DFT results

When TiZrBa2O6 (P4/mmm, tetragonal) is calculated with PBE, the electron effective mass m* is 0.65 m0.